Simulation summary

formula & symmetry & system & method & remark & result & lab value \\
\hline
1T-Se2Sn & #164 & - & HSE03 & - & calculated smallest direct gap 1.365 eV & smallest direct gap 1.62 eV (CdI2 type (C6), direct transition, optical absorption) \\
orthorhombic CoGeNiSi & #26 & (100) in-plane biaxial strain of -1.5% & GGA-PBE & - & density of states within about 0.2 eV of the Fermi level 0.316 states/eV per atom; energy relative to the unstrained cell 1.625 meV/atom; mean in-plane stress, positive in tension -1.488 GPa & - \\
tetragonal O6SnSrTi2 & #123 & - & GGA-PBEsol & doubtful & hole mass (harmonic mean over directions) 0.805 m_e & - \\
rhombohedral C3Ge2Si5 & #160 & - & GFN1-xTB (tight binding) & - & density of states within about 0.2 eV of the Fermi level 0.190 states/eV per atom & - \\